DFT results

compound & system & theory & remark & segregation energy from a substitutional site in bulk TiN (negative if bound) (most stable site) [eV] \\
\hline
Al substituting for Ti at the Σ5 (210)[001] symmetric tilt grain boundary in rock-salt TiN & 1 solute atom per 0.80 nm² & DFT (r2SCAN) & not checked against measurements & -0.04 \\